- NiSi (space group Pnma), Zr on Si's site: RPBE (remark: not checked against measurements) relative formation energy of Zr (most stable site = 0) under extreme Ni-rich conditions, at which a native defect forms at no energy cost 0.00 eV, relative formation energy of Zr (most stable site = 0) under extreme Si-rich conditions, at which a native defect forms at no energy cost 1.35 eV, defect formation energy relative to the lowest-energy Zr site, with chemical potentials halfway between their extremes 0.00 eV
- Al2Cu (space group I4/mcm), Zr substituting for Cu in an off-center position: r2SCAN meta-GGA (remark: not checked against measurements; a host atom left its site as it relaxed; may depend on the cell's size) relative formation energy of Zr (most stable site = 0) under extreme Cu-rich conditions, at which a native defect forms at no energy cost 3.03 eV, relative formation energy of Zr (most stable site = 0) under extreme Al-rich conditions, at which a native defect forms at no energy cost 1.70 eV, defect formation energy relative to the lowest-energy Zr site, with chemical potentials halfway between their extremes 2.36 eV
- Al3Sc (space group Pm-3m), Zr replacing Sc: DFT (PBEsol) (remark: not checked against measurements) relative formation energy of Zr (most stable site = 0) under extreme Al-rich conditions, at which a native defect forms at no energy cost 0.00 eV, relative formation energy of Zr (most stable site = 0) under extreme Sc-rich conditions, at which a native defect forms at no energy cost 0.00 eV, defect formation energy relative to the lowest-energy Zr site, with chemical potentials halfway between their extremes 0.00 eV
- CoSi (space group P213), Zr replacing Si: r2SCAN meta-GGA (remark: not checked against measurements) relative formation energy of Zr (most stable site = 0) under extreme Co-rich conditions, at which a native defect forms at no energy cost 0.00 eV, relative formation energy of Zr (most stable site = 0) under extreme Si-rich conditions, at which a native defect forms at no energy cost 0.00 eV, defect formation energy relative to the lowest-energy Zr site, with chemical potentials halfway between their extremes 0.00 eV